trigonal Cu₂ScYGe₂ in P3̄m1, trigonal | r2SCAN meta-GGA | magnetization M 0.00 μB/atom
orthorhombic In₃CuSm₂ in Pmm2, orthorhombic | r2SCAN meta-GGA | V/N 24.5 Å3/atom
cubic PdMnLiGe in F4̄3m, cubic | r2SCAN meta-GGA | magnetization M 1.03 μB/atom
orthorhombic Sc₂BaSe₄ in Cmcm, orthorhombic | G0W0 from r2SCAN (with r2SCAN's spin-orbit coupling added) | theoretical minimum direct band gap (G0W0+SOC) 2.24 eV | lowest direct bandgap relative to the fundamental bandgap (one-shot GW with spin-orbit interaction) 0.46 eV
cubic Pd₃Th₃As₄ in I4̄3d, cubic | r2SCAN+rVV10 | V/N 21.4 Å3/atom
rhombohedral Fe₃Li₅S₇ in R3, rhombohedral | r2SCAN+rVV10 | formation enthalpy -0.98 eV atom⁻¹
triclinic ZrAgF₆ in P1̄, triclinic | r2SCAN meta-GGA | V/N 15.4 Å3/atom
ZnBe2N2 in I-4m2 | BEEF-vdW | formation enthalpy -0.61 eV atom⁻¹
ZrPd3Cd2 in P-3m1, (0001) surface | r2SCAN meta-GGA | work function φ 4.19 eV
trigonal VSiF₆ in P3̄1c, trigonal | r2SCAN+U | mass density 3.65 g cm⁻³ | formation energy with respect to competing phases 20 meV/atom
hexagonal Co₁₂Lu₂P₇ in P6̄, hexagonal | r2SCAN meta-GGA | magnetization M 0.30 μB/atom; vs observed: saturation moment per atom 0.19 μB
triclinic VCrBO₇ in P1, triclinic, spin-unpolarized | r2SCAN+U | theoretical VBM–CBM gap 2.79 eV